DFT results

[r2SCAN meta-GGA] hexagonal CeNiZn [P-62m]: bulk modulus = 86 GPa